PBEsol gives Fe1 Pb1 Rh2 (space group I4/mmm, #139) a net magnetization of 1.0 Bohr magnetons per atom.
PBEsol gives BaMoAsO6 (space group P312) a net magnetization of 0.0 Bohr magnetons per atom.